With r2SCAN+rVV10, we obtain for rhombohedral ZrLa3Rb3Se8 [#166] an electron eff. mass (ab plane) of 0.62 m0 and an electron effective mass along [001] of 2.1 m0. With r2SCAN+rVV10, we obtain for triclinic C14H12O2 [#2] an electron mass 32° off the [1−11] direction of 2.2 m0, an electron mass 23° off the [11−1] direction of 5.4 m0 and an electron mass 3° off the [1−1−1] direction of 15 m0. Calculations on triclinic CoMgO3 [#2] with r2SCAN+U yield an effective mass of electrons at an angle of 15° to the crystallographic a axis of 3.8 m0, an electron mass 17° off the [110] direction of 17 m0 and an effective mass of electrons at an angle of 9° to the normal of the ab plane of 20 m0. With r2SCAN+rVV10, we obtain for C18H17Cl2NO5 [P1] an electron effective mass me* (14° off the b-axis) of 1.2 m0 and an electron effective mass at 18° from the normal to the bc plane of 7.8 m0. With r2SCAN+rVV10, we obtain for orthorhombic Sn2TlCsF6 [#38] an effective electron mass in the a direction of 0.65 m0, an electron effective mass along [001] of 0.85 m0 and an electron effective mass along b of 1.5 m0. Calculations on KZn4P3 [R-3m] with DFT-r2SCAN yield an electron eff. mass (ab plane) of 0.25 m0 and an electron effective mass along [001] of 2.4 m0. With DFT-r2SCAN, we obtain for tetragonal InCuSiS4 [#82] an electron eff. mass (ab plane) of 0.27 m0 and an electron effective mass along [001] of 0.47 m0. Calculations on NaBaUO4 [I4mm] with r2SCAN+U yield an electron eff. mass (ab plane) of 2.0 m0. With DFT-r2SCAN, we obtain for monoclinic TiBaSi2O7 [#5] an electron mass 11° off the [101] direction of 12 m0, an electron mass 12° off the [10−1] direction of 22 m0 and an electron effective mass along b of 49 m0. With r2SCAN+U+rVV10, we obtain for trigonal molybdenum(IV) chloride (MoCl4) [#162] an electron eff. mass (ab plane) of 9.4 m0 and an electron effective mass along [001] of 43 m0. Calculations on trigonal Ce2Cs2Se3S [#156] with r2SCAN+rVV10 yield an electron eff. mass (ab plane) of 4.0 m0 and an electron effective mass along [001] of 3.2 m0. Calculations on monoclinic YMn2AlO8B2 [#7] with r2SCAN+U yield an effective mass of electrons at an angle of 2° to the crystallographic a axis of 0.42 m0, an effective mass of electrons at an angle of 2° to the normal of the ab plane of 0.60 m0 and an electron effective mass along b of 0.61 m0.